First-principles data

PBEsol predicts that Sc4GeSe2P (P2/m) has a volume of 19.5 Å3/atom.

OFR2 gives TiFeCuIn (F-43m) (remark: not the ground state) a magnetic moment per atom of 0.36 μB/atom.